Calculated properties

r²SCAN gives Mg2SnO4 (Pbam) (at 600 K) a lattice thermal conductivity (a) of 4.5 W/(m K), a lattice thermal conductivity (b) of 4.2 W/(m K) and a lattice thermal conductivity (c) of 6.2 W/(m K).